Computed values

With r2SCAN meta-GGA, we obtain for intermetallic Fe2Co2GaBi in P-6 a maximum local magnetic moment of 2.85 μ_B, a magnetization of 1.05 T, a magnitude of the spin polarisation of the Fermi-level density of states of 9 % and a ferromagnetic stabilization energy relative to the lowest competing magnetic order of 31 meV per magnetic atom.